First-principles data

## Rb2Li12S7 [P-6]
r2SCAN+rVV10 results
calculated band gap E$_g$: 4.60 eV

## MgY$_4$Ge$_3$ [No. 162]
DFT-r2SCAN results
formation energy from the elements: -0.82 eV atom⁻¹